DFT results

crystal; symmetry; functional; remark; result
Zn6Ta3VO16; Cm; PBEsol; doubtful; electron effective mass 6.63 m_0
Mg3CuAl3Ge2; P-62m; PET-MAD-S 1.6 (machine-learned potential); -; min. optical phonon freq. at Γ (imag. as negative) 106.8 cm-1